DFT results

| crystal | system | theory | remark | harmonic normal-mode frequency [cm^-1] | harmonic wavenumber ν̃ of the deuterated analogue (D instead of H) [cm^-1] |
|---|---|---|---|---|---|
| hydroxylated α-cristobalite SiO$_{2}$(101) (single silanols, 4.9 OH/nm²) | band of the O-H stretch of hydrogen-bonded OH bonded to Si (the higher in wavenumber of 2 such; one mode per cell) at the reacting site after the step Ge-O-H* + HfCl4 → Ge-O-HfCl3* + HCl (earlier: GeCl4 binds at O-H and loses Cl as HCl, then H2O replaces the grafted group's Cl with OH, releasing HCl (three times)), 1.6 nm² cell | r²SCAN+rVV10 | such values missed their lab check in r2SCAN+rVV10; the product may have lower forms | 3565 | 2597 |